First-principles data

## Y3AgO6 (space group No. 2)
r2SCAN results
electron density-of-states effective mass: 2.2 m0
conduction-band effective DOS at 300 K: 8.1e+19 cm⁻³
ΔE to next CB: 4.13 eV
valence-band hole effective mass: 2.0 m0
m*_DOS,h: 7.6 m0
Nv at 300 K: 5.2e+20 cm⁻³

## Cs2TiH4F10 (space group P21/c)
r2SCAN results
electron density-of-states effective mass: 31 m0
conduction-band effective DOS at 300 K: 4.2e+21 cm⁻³
ΔE to next CB: 0.00 eV
valence-band hole effective mass: 33 m0
m*_DOS,h: 19 m0
Nv at 300 K: 2.1e+21 cm⁻³

## C12H9NO4S2 (space group No. 2)
r2SCAN+rVV10 results
electron density-of-states effective mass: 4.4 m0
conduction-band effective DOS at 300 K: 2.3e+20 cm⁻³
ΔE to next CB: 0.08 eV
valence-band hole effective mass: 3.2 m0
m*_DOS,h: 5.4 m0
Nv at 300 K: 3.2e+20 cm⁻³

## RbGaP4O12 (space group No. 12)
r2SCAN results
electron density-of-states effective mass: 0.59 m0
conduction-band effective DOS at 300 K: 1.2e+19 cm⁻³
ΔE to next CB: 0.83 eV
valence-band hole effective mass: 11 m0
m*_DOS,h: 7.1 m0
Nv at 300 K: 4.7e+20 cm⁻³

## K3Y2NpS6 (space group C2/m)
r2SCAN+rVV10 results
electron density-of-states effective mass: 1.4 m0
conduction-band effective DOS at 300 K: 4.2e+19 cm⁻³
CB1–CB2 separation within the CBM spin channel: 0.24 eV
valence-band hole effective mass: 9.4 m0
m*_DOS,h: 7.7 m0
Nv at 300 K: 5.3e+20 cm⁻³

## Li2TeCl6 (space group No. 162)
r2SCAN+rVV10 results
electron density-of-states effective mass: 1.5 m0
conduction-band effective DOS at 300 K: 4.5e+19 cm⁻³
ΔE to next CB: 0.17 eV
valence-band hole effective mass: 1.8 m0
m*_DOS,h: 1.9 m0
Nv at 300 K: 6.3e+19 cm⁻³

## SrBe2Si2O7 (space group Pmn21)
r2SCAN results
electron density-of-states effective mass: 0.46 m0
conduction-band effective DOS at 300 K: 7.9e+18 cm⁻³
ΔE to next CB: 1.19 eV
valence-band hole effective mass: 4.1 m0
m*_DOS,h: 6.5 m0
Nv at 300 K: 4.2e+20 cm⁻³

## strontium orthogermanate (space group No. 139)
r2SCAN results
electron density-of-states effective mass: 0.42 m0
conduction-band effective DOS at 300 K: 6.8e+18 cm⁻³
ΔE to next CB: 2.12 eV
valence-band hole effective mass: 1.8 m0
m*_DOS,h: 3.5 m0
Nv at 300 K: 1.6e+20 cm⁻³